- Nb$_{4}$Pt$_{5}$Pd in No. 123: PET-MAD-S 1.6 (machine-learned potential) (remark: without LO-TO splitting) highest-frequency Γ mode without LO–TO splitting 236 cm⁻¹